Task: estimate the r2SCAN result for Hf5Si3 (space group P63/mcm).
Answer: heat of formation -0.79 eV/atom
As measured, it has a formation enthalpy of -133.5 kcal/mol (298 K).